Simulation summary

DFT (LDA) gives monoclinic tantalum vanadium fluoride (TaVF) (space group Cm) a lowest q = 0 optical phonon frequency ν_opt (minus sign if imaginary) of 111.0 cm⁻¹.
SevenNet-0 (machine-learned potential) gives hexagonal tantalum niobium nitride (TaNbN2) (space group P-6m2) a lowest q = 0 optical phonon frequency ν_opt (minus sign if imaginary) of 131.7 cm⁻¹.
PET-MAD-S 1.6 (machine-learned potential) predicts that monoclinic NbTaAsP (space group Pc) has a lowest q = 0 optical phonon frequency ν_opt (minus sign if imaginary) of 110.1 cm⁻¹.
DFT-PBE gives tetragonal Zr5CN4 (space group I4/mmm) a lowest q = 0 optical phonon frequency ν_opt (minus sign if imaginary) of 118.3 cm⁻¹.